First-principles data

When In3AsP2 [Cc] is calculated with r2SCAN+rVV10, the elastic constant (C44) is 28.2 GPa, the elastic constant (C55) is 28.0 GPa, the elastic constant (C66) is 35.7 GPa, the elastic constant (C15) is 10.7 GPa, the elastic constant (C25) is -10.6 GPa and the elastic constant (C35) is 0.0 GPa. When Sn8Au3Pd2 [P2/m] is calculated with r2SCAN meta-GGA, the elastic constant (C46) is 17.4 GPa. We ran r2SCAN meta-GGA on RhFe8S8 [Fmmm] and found that its elastic constant (C44) is 40.4 GPa, its elastic constant (C55) is 43.4 GPa and its elastic constant (C66) is 33.9 GPa. When alpha-ZrBaF6 is calculated with r2SCAN meta-GGA, the elastic constant (C11) is 71.3 GPa, the elastic constant (C12) is 41.1 GPa, the elastic constant (C13) is 41.5 GPa, the elastic constant (C22) is 61.0 GPa, the elastic constant (C23) is 51.2 GPa and the elastic constant (C33) is 86.5 GPa. We ran r2SCAN meta-GGA on YPd3Au2 [Cmmm] and found that its elastic constant (C44) is 58.8 GPa, its elastic constant (C55) is 66.0 GPa and its elastic constant (C66) is 64.2 GPa. When C9H11FN2O3 [P-1] is calculated with r2SCAN+rVV10, the elastic constant (C11) is 27.9 GPa, the elastic constant (C12) is 9.9 GPa, the elastic constant (C13) is 7.9 GPa, the elastic constant (C22) is 16.9 GPa, the elastic constant (C23) is 12.1 GPa and the elastic constant (C33) is 44.6 GPa. We ran r2SCAN meta-GGA on Ni6MoW [Pmm2] and found that its elastic constant (C11) is 460 GPa, its elastic constant (C12) is 148 GPa, its elastic constant (C13) is 166 GPa, its elastic constant (C22) is 461 GPa, its elastic constant (C23) is 195 GPa and its elastic constant (C33) is 440 GPa. We ran r2SCAN+rVV10 on Ca(SCN)2·4H2O [P3221] and found that its elastic constant (C11) is 36.5 GPa, its elastic constant (C12) is 23.1 GPa, its elastic constant (C13) is 16.4 GPa, its elastic constant (C33) is 35.7 GPa, its elastic constant (C44) is 14.1 GPa and its elastic constant (C14) is -0.6 GPa. We ran r2SCAN meta-GGA on Ga3Mg4 [P-3] and found that its elastic constant (C11) is 93.9 GPa, its elastic constant (C12) is 32.6 GPa, its elastic constant (C13) is 50.0 GPa, its elastic constant (C33) is 32.2 GPa, its elastic constant (C44) is 24.3 GPa and its elastic constant (C14) is -1.6 GPa. When GaNi9Ge2 [P4/mmm] is calculated with r2SCAN meta-GGA, the elastic constant (C11) is 311 GPa, the elastic constant (C12) is 160 GPa, the elastic constant (C13) is 162 GPa, the elastic constant (C33) is 310 GPa, the elastic constant (C44) is 121 GPa and the elastic constant (C66) is 122 GPa. We ran r2SCAN meta-GGA on Ni4Ti3 [R-3] and found that its elastic constant (C11) is 240 GPa, its elastic constant (C12) is 160 GPa, its elastic constant (C13) is 136 GPa, its elastic constant (C33) is 282 GPa, its elastic constant (C44) is 37.8 GPa and its elastic constant (C14) is -7.8 GPa. We ran r2SCAN meta-GGA on L12 Pd3V and found that its elastic constant (C11) is 240 GPa, its elastic constant (C12) is 148 GPa and its elastic constant (C44) is 111 GPa.